First-principles data

CuK$_2$AsS$_4$(112) surface (space group #82) / DFT (r2SCAN) / specific surface energy 0.3 J/m²